Computed values

## 2H graphite (carbon), neutral O interstitial defect, 36-atom simulation cell
vdW-DF-cx results
remark: doubtful
M_tot per cell: 0.133 μ_B
maximum site-projected spin moment: 0.030 μ_B

## CdMgCl₄ [C2/m], Sb replacing Cd, site fraction 1/6
PBE+D3 results
M_tot per cell: 1 μ_B
maximum site-projected spin moment: 0.689 μ_B

## CdZn4O5 [Cm], neutral Zn vacancy (site 2 of 4), 30-atom cell
LDA results
remark: doubtful: the moment doesn't fit the electron count, so bands are partly filled on this k-mesh
M_tot per cell: 1.79 μ_B
maximum site-projected spin moment: 0.353 μ_B

## HgKSb [P6₃/mmc], Se replacing Sb, 12.5% Se-doped
RPBE results
remark: doubtful: the moment doesn't fit the electron count, so bands are partly filled on this k-mesh
M_tot per cell: 0.540 μ_B
maximum site-projected spin moment: 0.114 μ_B

## CsNiCl3 [P63/mmc], neutral Cs vacancy, 30-atom cell
GGA-PBEsol results
M_tot per cell: 11 μ_B
maximum site-projected spin moment: 1.278 μ_B

## Ti₃SrBa₂O₉ [Pmm2], neutral O monovacancy (site 5 of 6), 30-atom simulation cell
GGA-PBE results
remark: doubtful: the moment doesn't fit the electron count, so bands are partly filled on this k-mesh
M_tot per cell: 1.438 μ_B
maximum site-projected spin moment: 0.280 μ_B

## NbTaAl₂O₈ [Cm], Ge replacing Al (site 1 of 2), site fraction 1/6
r2SCAN+D3(BJ)-ATM results
M_tot per cell: 1 μ_B
maximum site-projected spin moment: 0.199 μ_B

## rutile tin(IV) oxide, neutral F interstitial defect, 24-atom simulation cell
mBJ results
M_tot per cell: 1 μ_B
maximum site-projected spin moment: 0.418 μ_B

## Sn₃HfS₈ [Cm], neutral S monovacancy (site 1 of 8), 24-atom simulation cell
r2SCAN+D3(BJ) results
remark: doubtful
M_tot per cell: 0.172 μ_B
maximum site-projected spin moment: 0.024 μ_B

## cubic barium metastannate [Pm3̄m], K replacing Ba, 25% K-doped
GGA-PBE results
remark: doubtful
M_tot per cell: 0.253 μ_B
maximum site-projected spin moment: 0.013 μ_B

## SnZrBa₂O₆ [P4/mmm], neutral Zr monovacancy, 40-atom simulation cell
WC results
M_tot per cell: 3.989 μ_B
maximum site-projected spin moment: 0.273 μ_B

## strontiofluorite (strontium difluoride), S replacing F, site fraction 1/16
r²SCAN results
M_tot per cell: 1 μ_B
maximum site-projected spin moment: 0.508 μ_B

## alpha-trisilicon tetranitride, S replacing N (site 4 of 4), site fraction 1/16
PBE+D3 results
remark: doubtful: the moment doesn't fit the electron count, so bands are partly filled on this k-mesh
M_tot per cell: 0.884 μ_B
maximum site-projected spin moment: 0.051 μ_B

## AlGa₂InO₆ [R3], neutral In monovacancy, 40-atom simulation cell
GGA-PBEsol results
M_tot per cell: 3 μ_B
maximum site-projected spin moment: 0.409 μ_B

## Zn₂Cd₄S₃Se₃ [P3m1], As replacing S (next to 1 Cd and 3 Zn), site fraction 1/9
PBE+D4 results
remark: doubtful: the moment doesn't fit the electron count, so bands are partly filled on this k-mesh
M_tot per cell: 0.556 μ_B
maximum site-projected spin moment: 0.284 μ_B

## CaF2 [Fm-3m], La substituting for Ca, 1 in 8
GGA-PBEsol results
M_tot per cell: 0.926 μ_B
maximum site-projected spin moment: 0.192 μ_B